First-principles data

MnIn$_{17}$Ga$_{18}$As$_{35}$Te in Pm, No. 6 by r2SCAN+rVV10 -> volume per atom 25.3 Å^3/atom
NaSbSe$_2$ in R$\bar{3}$m, No. 166 by PBEsol-1/2 -> direct–fundamental bandgap difference ΔE$_g$ (PBEsol-1/2) 0.15 eV
Mg$_5$Rh$_4$Hg$_2$ intermetallic in R$\bar{3}$m, No. 166, (0001) facet by r2SCAN -> γ$_{surf}$ 1.14 J m-2
iridium aluminum silicide Ir$_{19}$Al$_{18}$Si$_{24}$ in I4/mmm, No. 139 by r2SCAN -> net spin moment 0.00 μB per atom
titanium oxide TiO$_2$ in Pbca, No. 61 by r2SCAN -> bulk modulus K 218 GPa [expt.: TiO2 (phase not stated): bulk modulus 215 GPa]
K$_6$ZnAs$_2$Te in R$\bar{3}$m, No. 166 by r2SCAN+rVV10 -> volume per atom 38.2 Å^3/atom
BiGeTaO6 in P312, (10-10) surface by r2SCAN -> γ$_{surf}$ 0.94 J m-2
Ag$_3$Mg$_2$O$_2$(AsO$_4$) in Cm, No. 8 by r2SCAN -> density 5.29 g/cm^3, energy relative to the most stable decomposition products 135 meV/atom, cohesive energy (E$_{coh}$) 4.08 eV/atom